Computed values

- InBPSb (Pmm2): hybrid DFT (HSE06) DOS near EF (about ±0.2 eV) 0.185 states/eV per atom
- V2WSi6 (C222): r²SCAN-L E_f -0.3 eV/atom
- K2Li2TiSe4 (C222), +2.25% [100]/[001] shear strain: DFT-PBEsol static k value 12
- CoGe (P6/mmm): WC DOS near EF (about ±0.2 eV) 0.440 states/eV per atom
- ordered Mg0.5Zn0.5O (P3m1), +1.5% uniaxial deformation along [0001]: MACE-MPA-0 (machine-learned potential) volume 12 Å³ per atom
- CsAlSe3 (Cc), +0.8% biaxial strain parallel to (001): DFT-PBEsol (remark: without LO-TO splitting) maximum zone-center phonon frequency (no LO-TO splitting) 396 cm⁻¹
- In4Al3N2Sb5 (R3m): DFT-PBEsol lowest zone-center optical phonon frequency (negative if imaginary) -166.5 cm⁻¹
- Sr3SSe2 (P-3m1): DFT (r2SCAN) volume 30 Å³ per atom
- IrN2 (P21/c), +2.4% uniaxial strain along [010]: DFT (r2SCAN) energy relative to the unstrained structure 12.71 meV atom⁻¹, uniaxial stress (tension positive) 17.95 GPa
- Cu3Au-type PtCu3: DFT (r2SCAN) room-temperature resistivity 3 μΩ-cm; vs measured: resistivity 2.7 μΩ cm (298 K, ordered, phonon part only)
- Zn2SO (Pm): DFT-PBEsol average electron effective mass 0.15 m₀
- BeAg2SnS4 (I-42m): DFT (LDA) volume 20 Å³ per atom